Calculated properties

SnInAu2Ba, slab model of the (100) surface, about 9 Å thick, with palladium in place of the outermost gold by GGA-PBEsol → computed band gap 0.00 eV
CrHfP(10-10) surface in P-62m, no. 189, 5.7 Å slab by r²SCAN → computed band gap 0.00 eV